Simulation summary

Sn₆Te₃Se₂ (C2/m) by HSE06 (remark: doubtful: it includes the strain energy of another functional's geometry) => energy of mixing from Sn6Se5 and Sn6Te5 in the C2/m structure -6.958 meV/atom
Sn₆Te₂Se₃ (C2) by AM05 (remark: doubtful: it includes the strain energy of another functional's geometry) => energy of mixing from Sn6Se5 and Sn6Te5 in the C2/m structure 2.576 meV/atom